DFT results

We ran LAK on r2SCAN geometries on 4H-SiC (space group P6₃mc) with 1.56% of the Si atoms replaced by Bi (7.6×10²⁰ cm⁻³) (periodic supercell, dopant charge state q = 0, k site next to 4 C, undoped r2SCAN cell parameters, site point group 3m, SOC not included) (remark: not checked against measurements; another form is close in energy, and other methods may prefer it) and found that its atom-projected weight of Bi at the conduction band edge E_C is 2.5 % and its conduction-band-edge spin splitting ΔE_c (minority − majority) is 0.006 eV.